spin-polarised G0W0 from r²SCAN run on orthorhombic chromium(III) vanadate, start: r²SCAN finished: margin from the conduction edge up to the lowest empty d level by G0W0 from r2SCAN = 0.00 eV